First-principles data

With derived from AMSET without the carriers' screening of phonons (r2SCAN's bands fitted to HSE06's, with spin-orbit coupling), and from the phonons' Boltzmann equation (r2SCAN+rVV10), we obtain for Cd2SbAs [Pca21] (temperature: 600, bands: hse06, carriers: holes, doping: 19) a dimensionless figure of merit at 600 K, optimized over hole concentration, with the phonon thermal conductivity scaled from 300 K of 0.8.
With derived from AMSET without the carriers' screening of phonons (r2SCAN's bands fitted to HSE06's, with spin-orbit coupling), and from the phonons' Boltzmann equation (r2SCAN+rVV10), we obtain for HgCd7Te8 [F-43m] a dimensionless figure of merit at 600 K, optimized over hole concentration, with the phonon thermal conductivity scaled from 300 K of 0.59.
Calculations on AgAlGeTe4 [I-4] (temperature: 300) with derived from AMSET without the carriers' screening of phonons (r2SCAN's bands fitted to HSE06's, with spin-orbit coupling), and from the phonons' Boltzmann equation (r2SCAN+rVV10) yield a dimensionless figure of merit at 600 K, optimized over hole concentration, with the phonon thermal conductivity scaled from 300 K of 0.35.
With derived from AMSET without the carriers' screening of phonons (r2SCAN's bands fitted to HSE06's, with spin-orbit coupling), and from the phonons' Boltzmann equation (r2SCAN+U), we obtain for CsCu3O2 [P-3m1, No. 164] (temperature: 300) a dimensionless figure of merit at 600 K, optimized over hole concentration, with the phonon thermal conductivity scaled from 300 K of 0.36.
With derived from AMSET without the carriers' screening of phonons (r2SCAN's bands fitted to HSE06's, with spin-orbit coupling), and from the phonons' Boltzmann equation (r2SCAN), we obtain for sulvanite-type copper vanadium telluride [P-43m, No. 215] (temperature: 300) a dimensionless figure of merit at 600 K, optimized over hole concentration, with the phonon thermal conductivity scaled from 300 K of 0.52.
With derived from AMSET without the carriers' screening of phonons (r2SCAN's bands fitted to HSE06's, with spin-orbit coupling), and from the phonons' Boltzmann equation (r2SCAN+rVV10), we obtain for NiGeS [P213, No. 198] (temperature: 600, bands: hse06, carriers: holes, doping: 19) a dimensionless figure of merit at 600 K, optimized over hole concentration, with the phonon thermal conductivity scaled from 300 K of 0.74.
Calculations on ordered Hg0.75Zn0.25S [Pmn21, No. 31] with derived from AMSET without the carriers' screening of phonons (r2SCAN's bands fitted to HSE06's, with spin-orbit coupling), and from the phonons' Boltzmann equation (r2SCAN+rVV10) yield a dimensionless figure of merit at 600 K, optimized over hole concentration, with the phonon thermal conductivity scaled from 300 K of 0.98.
With derived from AMSET without the carriers' screening of phonons (r2SCAN's bands fitted to HSE06's, with spin-orbit coupling), and from the phonons' Boltzmann equation (r2SCAN), we obtain for Ag2Ga2TeS3 [C2] a dimensionless figure of merit at 600 K, optimized over hole concentration, with the phonon thermal conductivity scaled from 300 K of 0.58.
Calculations on CdI [P63/mmc] (temperature: 300) with derived from AMSET without the carriers' screening of phonons (r2SCAN's bands fitted to HSE06's, with spin-orbit coupling), and from the phonons' Boltzmann equation (r2SCAN+rVV10) yield a dimensionless figure of merit at 600 K, optimized over hole concentration, with the phonon thermal conductivity scaled from 300 K of 0.4.
Calculations on ReTeS [F-43m, No. 216] (temperature: 300) with derived from AMSET without the carriers' screening of phonons (r2SCAN's bands fitted to HSE06's, with spin-orbit coupling), and from the phonons' Boltzmann equation (r2SCAN+rVV10) yield a dimensionless figure of merit at 600 K, optimized over hole concentration, with the phonon thermal conductivity scaled from 300 K of 0.59.
Calculations on Ga2Te5 (digallium pentatelluride) [P4/nnc, No. 126] (temperature: 300) with derived from AMSET without the carriers' screening of phonons (r2SCAN's bands fitted to HSE06's, with spin-orbit coupling), and from the phonons' Boltzmann equation (r2SCAN+rVV10) yield a dimensionless figure of merit at 600 K, optimized over hole concentration, with the phonon thermal conductivity scaled from 300 K of 0.49.
With derived from AMSET without the carriers' screening of phonons (r2SCAN's bands fitted to HSE06's, with spin-orbit coupling), and from the phonons' Boltzmann equation (r2SCAN+rVV10), we obtain for Cd2AuGaTe4 [I-42m, No. 121] (temperature: 600, bands: hse06, carriers: holes, doping: 19) a dimensionless figure of merit at 600 K, optimized over hole concentration, with the phonon thermal conductivity scaled from 300 K of 1.32.
With derived from AMSET without the carriers' screening of phonons (r2SCAN's bands fitted to HSE06's, with spin-orbit coupling), and from the phonons' Boltzmann equation (r2SCAN+rVV10), we obtain for Sr2GeI2 [P21/m, No. 11] (temperature: 300) a dimensionless figure of merit at 600 K, optimized over hole concentration, with the phonon thermal conductivity scaled from 300 K of 0.3.
Calculations on NaHgCdInTe4 [I-4, No. 82] (temperature: 600, bands: hse06, carriers: holes, doping: 19) with derived from AMSET without the carriers' screening of phonons (r2SCAN's bands fitted to HSE06's, with spin-orbit coupling), and from the phonons' Boltzmann equation (r2SCAN) yield a dimensionless figure of merit at 600 K, optimized over hole concentration, with the phonon thermal conductivity scaled from 300 K of 0.91.
Calculations on Cu2HfTe3 [C2/m] (temperature: 300) with derived from AMSET without the carriers' screening of phonons (r2SCAN's bands fitted to HSE06's, with spin-orbit coupling), and from the phonons' Boltzmann equation (r2SCAN+rVV10) yield a dimensionless figure of merit at 600 K, optimized over hole concentration, with the phonon thermal conductivity scaled from 300 K of 0.51.
Calculations on Y3Au3Sb4 [I-43d, No. 220] (temperature: 300) with derived from AMSET without the carriers' screening of phonons (r2SCAN's bands fitted to HSE06's, with spin-orbit coupling), and from the phonons' Boltzmann equation (r2SCAN+rVV10) yield a dimensionless figure of merit at 600 K, optimized over hole concentration, with the phonon thermal conductivity scaled from 300 K of 2.15.